First-principles data

[r2SCAN-D4//ωB97X-D3(BJ)] the gas-phase dissociative ionization e⁻ + Ti(OMe)4(OH2) → Ti(OMe)3(OH2) + OCH3⁺ (rearranged) + 2 e⁻ (remark: not checked against measurements): 0 K thermochemical limit for the reaction = 11.50 eV
[hybrid DFT (HSE06)] wurtzite AlN, P_Al center: nearest-neighbour P–N distance, charge state +2 = 1.69 Å, Δr(P) from the lattice site, q = +2 = 0.01 Å, nearest-neighbour P–N distance, charge state 0 = 1.77 Å, Δr(P) from the lattice site, q = 0 = 0.08 Å, nearest-neighbour P–N distance, charge state -2 = 1.83 Å, Δr(P) from the lattice site, q = -2 = 0.58 Å
[ωB97M-V//ωB97X-D3(BJ)] dissociative electron attachment to gas-phase MnOBr2 yielding O⁻ and MnBr2 (remark: not checked against measurements; unsure, as CCSD(T) disagrees): 0 K thermochemical limit for the reaction = 0.65 eV
[harmonic transition-state theory on rev-vdW-DF2] surface reaction H2O* + I* → HI* + OH* on the Si-terminated NiSi2(111) surface (remark: this method missed its lab check on barriers; a lower minimum lies just before the saddle; no saddle was found on the path): base-10 logarithm of the per-site forward rate constant in s⁻¹ at 200 °C and unit coverages = 12.0, base-10 logarithm of the per-site forward rate constant in s⁻¹ at 300 °C and unit coverages = 12.2, base-10 logarithm of the per-site forward rate constant in s⁻¹ at 400 °C and unit coverages = 12.3
[r2SCAN+rVV10] polar orthorhombic (Pca21) ZrO2 with Y on 3.12% of the cation sites and F on 1.56% of the anion sites, stress-free, one quasi-random Zr31YO63F cell: average Born effective charge of Y = 4.01 e, average Born effective charge of Zr = 5.36 e, average Born effective charge of O = -2.68 e, average Born effective charge of F = -1.56 e
[HSE06 ΔSCF on r2SCAN+rVV10 geometries] clean amorphous InGaZnO4 surface, F atom (bonded to Zn and Ga of the surface) of reacted CF2 (split into CF (on Ga and O) and F (on Ga and Zn)), coverage 0.86 per nm² (remark: its lab check passed, but had no case like this; one small patch, and a learned potential made the glass; other products may be lower): EB(F 1s) (adsorbate-free surface E_vac = 0, calibrated to one experimental line) = 690.15 eV
[PBE0-D3(BJ)] gaseous VOBr3: V-O bond length (central atom to ligand) = 1.539 Å, V-Br bond length (central atom to ligand) = 2.276 Å, IAO atomic charge at the V centre = 1.12 e, net atomic charge of the central vanadium atom by Bader partitioning = 1.91 e
[r2SCAN with HSE06 band edges] bixbyite In2O3 (Ia-3), Hf on In's site, on the 24d site with 6 O neighbours at a mean 2.19 Å (remark: a further charge may be stable; this method missed its lab check): maximum stable charge state = 1 e, minimum stable charge state = 0.00 e
[optB88-vdW//rev-vdW-DF2] the reaction NH3* + O* → NH2* + OH* on Ni/Si-terminated NiSi(010) (axes b < a < c) (remark: not checked against measurements): surface reaction energy ΔE, each adsorbate in its own cell = 0.20 eV
[hybrid DFT (HSE06)] alpha-quartz SiO2 (P3221), Te on O's site, in its lowest form at each charge (remark: not checked against measurements): relaxation volume in charge state 0 = 52.2 Å³, biaxial strain coefficient of the formation energy, (001) plane, tensile strain positive, charge state q = 0 = -199 meV/%, minimum ∂E_form/∂ε over orientations, uniaxial tension along [100] with lateral relaxation, charge state 0 = -139 meV/%, strain sensitivity of the defect formation energy under [100] uniaxial tensile stress, signed maximum over orientations (q = 0) = -67 meV/%
[DFT (PBEsol)] P substituting for Si at the Σ11 (113)[1-10] symmetric tilt grain boundary in fluorite CoSi2, one solute atom per 0.94 nm² (remark: not checked against measurements; the fracture surfaces are metastable): solute-induced change in the work of separation per solute atom in the Rice-Wang model, solute staying where cleavage leaves it (negative = embrittling) = -0.31 eV
[HSE06 on r2SCAN+rVV10 geometries] Al- and Ta-codoped o-Hf0.5Zr0.5O2 (Pca2₁), Al at 12.5% and Ta at 12.5% of the cation sublattice, stress-free, one quasi-random Hf12Zr12Al4Ta4O64 cell, uniform polarization reversal with the polar and spacer layers swapping roles: calculated bandgap (at the transition state) = 5.47 eV
[CCSD(T)//ωB97X-D3(BJ)] the gas-phase dissociative electron attachment e⁻ + GaH2Cl → GaH2⁻ + Cl (remark: not checked against measurements): 0 K thermochemical limit for the reaction = 3.37 eV
[one-shot HSE06 on r2SCAN+rVV10 orbitals and geometries] Pca2_1 HfO2 (110) slab in vacuum (8 cation layers), polar axis c, with 1 × (3 O replaced by 2 N) on each face per 36 Å² cell (remark: not checked against measurements): surface energy (mean of both faces, relative to the crystal and free NH3 and H2O at 0 K) = 3.49 J/m2, ΔE vs. bulk m-phase (P21/c) and free NH3 and H2O at 0 K = 1065.1 meV per cation, energy of the parent bulk crystal relative to the bulk monoclinic (P21/c) phase = 71.9 meV per cation, reaction energy per 3 O replaced by 2 N in the bare film, consuming NH3 and releasing H2O (negative if favorable) = 4.138 eV, Δ(E_vac − E_VBM) relative to the bare film (bulk VBM, mean of the two faces) = -0.12 eV
[RPBE + transition-state theory with r2SCAN vibrations] orthorhombic Ni2Si (No. 62), nickel-on-silicon-site plus silicon monovacancy pair (remark: the same calculation in r2SCAN missed its lab check on diffusion in compounds): lg D of the migrating defect in the [010] direction (b axis), D in cm² s⁻¹, 300 °C = -12.1
[transition-state theory on r2SCAN-D4//PBE0-D3(BJ)] gas-phase reaction GaCl2(NMe2) → GaHCl2 + MeN=CH2 (remark: not checked against measurements): log10 k∞ (s⁻¹) at 200 °C = -5.7, log10 k∞ (s⁻¹) at 300 °C = -2.4, log10 k∞ (s⁻¹) at 400 °C = 0.0